Computed values

monoclinic potassium chromium hafnium sulfide (KCrHfS4) (P2/m) by DFT (r2SCAN) -> nearest-neighbour Cr–S distance 2.45 Å, nearest-neighbour Hf–S distance 2.53 Å, nearest-neighbour K–S distance 3.17 Å
tetragonal mercury oxide by DFT (r2SCAN) -> nearest-neighbour Hg–O distance 2.40 Å
trigonal TlPbAsF6 (P3) by r2SCAN+rVV10 -> nearest-neighbour As–F distance 1.80 Å, nearest-neighbour Pb–F distance 2.33 Å, nearest-neighbour Tl–F distance 2.60 Å
C18H14N2O5 (Cmc21) by r2SCAN+rVV10 -> nearest-neighbour C–H distance 1.08 Å, nearest-neighbour C–O distance 1.21 Å, nearest-neighbour C–N distance 1.30 Å, nearest-neighbour spacing d(C–C) 1.38 Å
Ba2Pt3Sn5 (Ibam) by DFT (r2SCAN) -> nearest-neighbour Pt–Sn distance 2.70 Å, nearest-neighbour Ba–Sn distance 3.40 Å
hexagonal RhGa2Al6 intermetallic (P-62m) by DFT (r2SCAN) -> nearest-neighbour Rh–Al distance 2.52 Å, nearest-neighbour Ga–Al distance 2.59 Å
CsLi2Br3 (Immm) by r2SCAN+rVV10 -> nearest-neighbour Li–Br distance 2.52 Å, nearest-neighbour Cs–Br distance 3.63 Å
monoclinic lithium molybdenum fluoride (LiMoF6) (C2/m) by r2SCAN+U -> nearest-neighbour Mo–F distance 1.88 Å, nearest-neighbour Li–F distance 1.98 Å
monoclinic Y2Cu7In3 intermetallic (P2/m) by DFT (r2SCAN) -> nearest-neighbour spacing d(Cu–Cu) 2.48 Å, nearest-neighbour Cu–In distance 2.59 Å, nearest-neighbour Y–Cu distance 2.88 Å
orthorhombic iridium iron silicide (Ir2FeSi) (Cmcm) by DFT (r2SCAN) -> nearest-neighbour Ir–Si distance 2.40 Å, nearest-neighbour Ir–Fe distance 2.66 Å
tetragonal Sr2Zn3Ga4Al intermetallic (P-4m2) by DFT (r2SCAN) -> nearest-neighbour Zn–Ga distance 2.54 Å, nearest-neighbour Ga–Al distance 2.62 Å, nearest-neighbour Sr–Zn distance 3.28 Å
Rb3Pu2O7 (I4/mmm) by DFT (r2SCAN) -> nearest-neighbour Pu–O distance 1.93 Å, nearest-neighbour Rb–O distance 2.92 Å
monoclinic titanium niobium carbide (Ti5NbC4) (C2/m) by DFT (r2SCAN) -> nearest-neighbour Ti–C distance 2.10 Å, nearest-neighbour Nb–C distance 2.21 Å
monoclinic Ca8PdAg2 intermetallic (C2/m) by DFT (r2SCAN) -> nearest-neighbour Ca–Ag distance 3.06 Å, nearest-neighbour Ca–Pd distance 3.10 Å
tetragonal barium strontium titanium oxide (BaSr4Ti5O15) (P4/mmm) by DFT (r2SCAN) -> nearest-neighbour Ti–O distance 1.94 Å, nearest-neighbour Sr–O distance 2.74 Å, nearest-neighbour Ba–O distance 2.78 Å
orthorhombic Ta6Mo5Ga intermetallic (Immm) by DFT (r2SCAN) -> nearest-neighbour Ta–Mo distance 2.75 Å, nearest-neighbour Ta–Ga distance 2.82 Å
rhombohedral YAu4In3 intermetallic (R-3m) by DFT (r2SCAN) -> nearest-neighbour Au–In distance 2.80 Å, nearest-neighbour Y–Au distance 3.04 Å
monoclinic Cu2Ag5Au4 intermetallic (P2/m) by DFT (r2SCAN) -> nearest-neighbour spacing d(Cu–Cu) 2.48 Å, nearest-neighbour Cu–Au distance 2.62 Å, nearest-neighbour Cu–Ag distance 2.74 Å, nearest-neighbour Ag–Au distance 2.83 Å
Er2ScIn3Te6 (C2/m) by r2SCAN+rVV10 -> nearest-neighbour Sc–Te distance 2.96 Å, nearest-neighbour Er–Te distance 3.04 Å, nearest-neighbour In–Te distance 3.34 Å
orthorhombic yttrium cobalt boride (YCoB4) (Pbam) by DFT (r2SCAN) -> nearest-neighbour spacing d(B–B) 1.69 Å, nearest-neighbour Co–B distance 2.20 Å, nearest-neighbour Y–B distance 2.58 Å
LiTlNpCl6 (P-31c) by r2SCAN+rVV10 -> nearest-neighbour Li–Cl distance 2.57 Å, nearest-neighbour Np–Cl distance 2.61 Å, nearest-neighbour Tl–Cl distance 3.14 Å
monoclinic rubidium plutonium vanadium oxide (RbPuV2O8) (C2/m) by r2SCAN+U -> nearest-neighbour V–O distance 1.61 Å, nearest-neighbour Pu–O distance 2.12 Å, nearest-neighbour Rb–O distance 2.99 Å
hexagonal Sc3PdGa5 intermetallic (P-62m) by DFT (r2SCAN) -> nearest-neighbour spacing d(Ga–Ga) 2.55 Å, nearest-neighbour Pd–Ga distance 2.62 Å, nearest-neighbour Sc–Pd distance 2.81 Å
monoclinic HgBi2 intermetallic (C2/c) by r2SCAN+rVV10 -> nearest-neighbour Hg–Bi distance 3.02 Å
SrZnGa2Al (I-4m2) by DFT (r2SCAN) -> nearest-neighbour spacing d(Ga–Ga) 2.56 Å, nearest-neighbour Ga–Al distance 2.61 Å, nearest-neighbour Zn–Ga distance 2.61 Å, nearest-neighbour Sr–Ga distance 3.29 Å
cubic francium yttrium indium iodide (Fr2YInI6) (Fm-3m) by r2SCAN+rVV10 -> nearest-neighbour Y–I distance 3.00 Å, nearest-neighbour In–I distance 3.25 Å, nearest-neighbour Fr–I distance 4.42 Å
Rb2VCl5 (Fmm2) by r2SCAN+U+rVV10 -> nearest-neighbour V–Cl distance 2.21 Å, nearest-neighbour Rb–Cl distance 3.32 Å
rhombohedral holmium platinum iodide (Ho7PtI12) (R-3) by r2SCAN+rVV10 -> nearest-neighbour Ho–Pt distance 2.68 Å, nearest-neighbour Ho–I distance 3.04 Å
triclinic C7H5AlCl2O2 (P-1) by r2SCAN+rVV10 -> nearest-neighbour H–C distance 1.08 Å, nearest-neighbour C–O distance 1.27 Å, nearest-neighbour spacing d(C–C) 1.38 Å, nearest-neighbour Al–O distance 1.76 Å, nearest-neighbour Al–Cl distance 2.11 Å
AcMoN3 (C2/c) by DFT (r2SCAN) -> nearest-neighbour Mo–N distance 1.77 Å, nearest-neighbour Ac–N distance 2.52 Å
La2PdAg3 (Pmm2) by DFT (r2SCAN) -> nearest-neighbour spacing d(Ag–Ag) 2.72 Å, nearest-neighbour Pd–Ag distance 2.74 Å, nearest-neighbour La–Pd distance 3.11 Å, nearest-neighbour La–Ag distance 3.19 Å
monoclinic Cd2(SO4)(OH)2 (P21/c) by DFT (r2SCAN) -> nearest-neighbour H–O distance 0.97 Å, nearest-neighbour S–O distance 1.47 Å, nearest-neighbour Cd–O distance 2.21 Å